First-principles data

bare W(100) surface, one impact of a neutral 8 eV He atom, normal incidence, impact parameters 1.46 and 1.59 Å to two top-layer W atoms, slab at 0 K, depth measured from the topmost host atom, positive inward by r2SCAN molecular dynamics (remark: one trajectory, not a mean) -> PE gain (t = 0.7 fs) 0.06 eV, PE gain (t = 4 fs) 0.21 eV, PE gain (t = 7.4 fs) 0.62 eV, PE gain (t = 10.9 fs) 1.62 eV, PE gain (t = 14.9 fs) 4.15 eV, PE gain (t = 20.5 fs) 5.92 eV
Si(111) with an on-top H monolayer (one per top Si) plus an additional 0.9 HCl per nm², recoil ejection of SiCl from the surface, one run with SiCl recoiling as a unit at an initial 9.623 eV along the outward normal, bound to the surface by 3 Si–Si bonds, its Si starting 2.24 Å below the uppermost atom, 1.15 nm² supercell at 0 K by r2SCAN molecular dynamics -> PE gain (t = 124.09 fs) 7.09 eV